## SnSi5Ge6 in #8
PET-OMat-S (machine-learned potential) results
compression modulus: 66 GPa

## AgCuIn4 in I422, (100) surface, 6.8 Å film
MACE-MPA-0 (machine-learned potential) results
γ_surf: 0.5 J/m^2

## Si5C in #119, (100) surface plane, 5.4 Å film with H-terminated surfaces
MACE-MPA-0 (machine-learned potential) results
E_surf with the bulk solid and H2 molecules as reference states: -0.310 J/m^2

## GaAl3AsSb3 in R3m
PET-OMat-S (machine-learned potential) results
arithmetic mean of the Voigt and Reuss shear moduli: 29.95 GPa
modulus of elasticity (Hill average): 75.20 GPa
c11: 95.34 GPa
c12: 31.19 GPa
c13: 25.69 GPa
c33: 105.5 GPa

## ordered WS1.5Se0.5 in #31, two-dimensional structure, 3 monolayers
HSE06 hybrid DFT results
remark: doubtful
E_vac − E_VBM: 5.9 eV

## AlInTe3 in #8, two-dimensional structure, layer count 1
PBE+D3(BJ) results
remark: doubtful: the gap is so narrow that the bands may be crossed or inverted
theoretical bandgap energy: 0.1 eV

## SnZn3MgSiO8 in #160
DFT (PBEsol) results
polycrystalline transverse sound velocity: 3.124 km/s
ΘD (elastic): 476.7 K

## HfO2 in P42/nmc, (100) surface, 7.1 Å film
MS2 results
remark: doubtful: it includes the strain energy of another functional's geometry
γ_surf: 1.2 J/m^2